* bare Cu(111) surface, tetrakis(dimethylamido)hafnium adsorbed on a full inhibitor layer of 2,2,6,6-tetramethyl-3,5-heptanedione (enol) (bound by Hthd → C11H19O2* + ½ H2; 1.3 per nm²), A = 1.48 nm², P = 10 Pa: transition-state theory on optB88-vdW//r2SCAN+rVV10 (remark: not checked against measurements; the inhibitors move aside, over an unknown barrier; with estimated vibrations) base-10 logarithm of the equilibrium fractional coverage of the intact adsorbate at 250 °C, without reactions -3.6